| formula | symmetry | system | method | remark | result |
|---|---|---|---|---|---|
| Suzuki-type Li6MgBr8 | #225 | hole-type charge carriers | HSE06 + spin-orbit coupling | - | Seebeck coefficient at 600 K (doping 1e+18 per cm³) 739 μV/K; Seebeck coefficient at 600 K (doping 1e+19 per cm³) 541 μV/K; Seebeck coefficient at 600 K (doping 1e+20 per cm³) 344 μV/K; Seebeck coefficient at 600 K (doping 1e+21 per cm³) 157 μV/K |
| AgPtSbO6 | #163 | - | r2SCAN meta-GGA | may be too low, without LO-TO splitting | highest phonon frequency 639 cm-1 |
| CaGa2Te4 | #97 | - | r2SCAN+rVV10 | without LO-TO splitting | top optical phonon 238 cm⁻¹ |
| BaAu2SiSeS3 | #1 | - | r2SCAN+rVV10 and r2SCAN | signs depend on the cell's orientation | piezoelectric stress coefficient (e31) -0.04 C/m²; piezoelectric stress coefficient (e32) 0.02 C/m²; piezoelectric stress coefficient (e33) 0.01 C/m²; piezoelectric stress coefficient (e34) 0.01 C/m²; piezoelectric stress coefficient (e35) -0.17 C/m²; piezoelectric stress coefficient (e36) -0.03 C/m² |